DFT results

r2SCAN gives TiTaPdCu in P4mm a field gradient Vzz (Cu) of -1.00 ×10²¹ V/m², a field gradient's asymmetry (Cu) of 0.00, a quadrupole coupling size (Cu) of 5.34 MHz and a highest NQR line (Cu) of 2.67 MHz.
r2SCAN+U gives perovskite NaMnF₃ a largest spin moment within a sphere of 4.25 μB, a mean spin splitting in the top 1 eV of filled states of 0.002 eV, a mean spin splitting in the bottom 1 eV of empty states of 0.005 eV and a best other order less best altermagnet of 3.3 meV per magnetic atom.
r2SCAN predicts that Y5RuAu4 in P4/mmm has an interband ε2 (0.5 eV) of 81, an interband ε2 (0.75 eV) of 42, an interband ε2 (1 eV) of 23, an interband ε2 (1.25 eV) of 14, an interband ε2 (1.5 eV) of 11 and an interband ε2 (2 eV) of 9.7.
r2SCAN gives YIrB in P-6m2 a volume of 16.6 Å³/atom.
r2SCAN gives catamarcaite Cu₆GeWS₈ a mean electron mass of 0.55 m_e.
r2SCAN gives Mg₂Pt₉Au in P4/mmm, no. 123 a mean Bader charge (Mg) of 1.67 e, a mean Bader charge (Pt) of -0.38 e and a mean Bader charge (Au) of 0.06 e.
r2SCAN gives ScZr6N8 in Fm-3m a wavelength (dip in reflectance) of 520 nm and a reflectance (dip in reflectance) of 10 %.
r2SCAN gives CsAgSiF₆ in P312, no. 149 an electron density of states mass of 0.69 m_e, an effective density of conduction states at 300 K of 1.4e+19 per cm³, a distance to the next conduction band of 3.12 eV, a hole mass of 29 m_e, a hole density of states mass of 30 m_e and an effective density of valence states at 300 K of 4.2e+21 per cm³.
r2SCAN gives Fr3Li2F5 in Fmm2 a hole mass (along a) of 0.73 m_e and a hole mass (along c) of 3.2 m_e.
r2SCAN predicts that Sc₂Mo₄Al₃C₃ in Cmcm, no. 63 has a states at the Fermi level of 0.56 per eV per atom.
r2SCAN predicts that Pt₂Cu₃Zn₃ in Pmmm, no. 47 has a bulk modulus of 172 GPa.
r2SCAN gives Ca₂RhSn₂ in C2/m, no. 12 a resistivity times mean free path along worst axis of 38.6 ×10⁻¹⁶ Ω m².
r2SCAN gives CuNb(PO4)2 in P21/m a field gradient Vzz (Cu) of -5.50 ×10²¹ V/m², a field gradient's asymmetry (Cu) of 0.14, a quadrupole coupling size (Cu) of 29.2 MHz, a highest NQR line (Cu) of 14.7 MHz, a field gradient Vzz (Nb) of 12.6 ×10²¹ V/m² and a field gradient's asymmetry (Nb) of 0.33.
r2SCAN gives NiAuGa₄ in P4/mmm, no. 123 a reflectance (450 nm) of 60 %, a reflectance (550 nm) of 53 %, a reflectance (633 nm) of 56 % and a reflectance (650 nm) of 58 %.
r2SCAN predicts that Ta₃Mo₂Mn in Cmmm, no. 65 has a states at the Fermi level per eV per atom of its element (Ta 5d) of 0.29, a states at the Fermi level per eV per atom of its element (Mo 4d) of 0.68 and a states at the Fermi level per eV per atom of its element (Mn 3d) of 0.69.
r2SCAN gives ZnGe₂P in Pmm2, no. 25 a wavelength (dip in reflectance) of 700 nm and a reflectance (dip in reflectance) of 30 %.
r2SCAN gives RbIrO₄ in C2/c, no. 15 an electrons per atom (filled shells, Rb 4p) of 6.0, a band centre from the valence band top (filled shells, Rb 4p) of -9.46 eV, an electrons per atom (filled shells, Ir 5d) of 5.9, a band centre from the valence band top (filled shells, Ir 5d) of -5.73 eV, an electrons per atom (filled shells, O 2p) of 4.7 and a band centre from the valence band top (filled shells, O 2p) of -3.30 eV.
r2SCAN gives Ti₃B₄ in Immm, no. 71 an elastic constant (C11) of 608 GPa, an elastic constant (C12) of 97.0 GPa, an elastic constant (C13) of 50.2 GPa, an elastic constant (C22) of 436 GPa, an elastic constant (C23) of 116 GPa and an elastic constant (C33) of 533 GPa.
r2SCAN+rVV10 predicts that C₅H₉GdN₂O₈ in C222₁, no. 20 has a mean electron mass of 20.00 m_e.
r2SCAN predicts that PdGa₃Sn in P2₁/m, no. 11 has a mean Bader basin volume (Pd) of 19.1 Å³, a mean Bader basin volume (Ga) of 16.7 Å³ and a mean Bader basin volume (Sn) of 23.8 Å³.
r2SCAN predicts that Ta₂Ru₆C in Fm3̄m, no. 225 has a plasma frequency of 5.09 eV, a rms Fermi velocity of 5.41 ×10⁵ m/s and a resistivity times mean free path of 11.2 ×10⁻¹⁶ Ω m².
r2SCAN+U gives BaLaFeO₄ in Pnma, no. 62 a hole mass (along b) of 2.1 m_e, a hole mass (along a) of 2.7 m_e and a hole mass (along c) of 39 m_e.
r2SCAN+rVV10 predicts that ordered Rb₀.₄K₀.₆Br in C2/m, no. 12 has an energy of formation of -1.94 eV/atom.
r2SCAN predicts that ordered Ga₀.₇₅Al₀.₂₅N in Cm, no. 8 has a mean Bader charge (Ga) of 1.65 e, a mean Bader charge (Al) of 2.48 e and a mean Bader charge (N) of -1.86 e.
r2SCAN+rVV10 shifted to the HSE06 gap predicts that SrSe₃ in Pc, no. 7 has a calculated onset above band gap of 0.09 eV, an onset of direct absorption at 10 per μm of 1.89 eV and an efficiency of an ideal solar cell 0.5 μm thick by direct absorption of 30.8 %.
r2SCAN predicts that CaLa₅N₆ in C2/m, no. 12 has a plasma frequency of 2.52 eV, a rms Fermi velocity of 4.77 ×10⁵ m/s, a resistivity times mean free path of 39.2 ×10⁻¹⁶ Ω m², a lowest plasma frequency of 0.40 eV, a highest plasma frequency of 4.33 eV and a resistivity times mean free path along best axis of 13.7 ×10⁻¹⁶ Ω m².
r2SCAN predicts that V3Mo2Fe in P4/mmm has an interband ε2 (3 eV) of 22 and an interband ε2 (5 eV) of 13.
r2SCAN+rVV10 gives Hg₃PaSe₂Br₆ in C2/m, no. 12 a band centre from the valence band top (filled shells, Se 4p) of -2.85 eV, an electrons per atom (filled shells, Br 4p) of 5.2 and a band centre from the valence band top (filled shells, Br 4p) of -3.37 eV.
r2SCAN gives Zr₃Pd₁₂In in P4/mmm, no. 123 an electrons per atom (filled shells, In 5p) of 1.9 and a band centre from the Fermi level (filled shells, In 5p) of -3.89 eV.
r2SCAN gives Sc₅Ru₄Hg in P4/mmm, no. 123 a unscreened plasma energy of free electrons of 5.60 eV, a least unscreened plasma energy over polarisations of 5.11 eV, a lowest plasmon of 11.58 eV, a sunlight absorbed by an opaque piece of 42 %, a daylight through a 10 nm film of 31 % and a width of hyperbolic range of 0.00 eV.
r2SCAN predicts that NaAg₂AsS₄ in I4̄2m, no. 121 has a nearest neighbours (As–S) of 2.19 Å, a nearest neighbours (Ag–S) of 2.54 Å and a nearest neighbours (Na–S) of 2.85 Å.
r2SCAN+rVV10 predicts that NaPu4Br10 in I4/m has a volume of 31.0 Å³/atom.